Calculated properties

formula & space group & system & functional & remark & ¹⁷O quadrupolar coupling constant C$_Q$ [MHz] & local spin population from Voronoi analysis [electrons] \\
\hline
monoclinic HfO2 & P21/c & interstitial H next to interstitial O, charge 0, spin 1/2, about C1 symmetry, nucleus: O with 3 Hf at 2.03 to 2.11 Å, 2.35 Å from the atom with the most spin & r²SCAN on HSE06 geometries & this charge is never the stable one & 0.97 & 0.086 \\